| compound | space group | case | functional | distance from the Sn atom to its nearest neighbour, Se (charge +4) [Å] | displacement of the Sn atom from the lattice site (charge +4) [Å] | distance from the Sn atom to its nearest neighbour, Zn (charge -1) [Å] | displacement of the Sn atom from the lattice site (charge -1) [Å] |
|---|---|---|---|---|---|---|---|
| zinc-blende ZnSe | F-43m | Sn on Se's site | r2SCAN meta-GGA | 2.76 | 1.69 | 2.46 | 0.05 |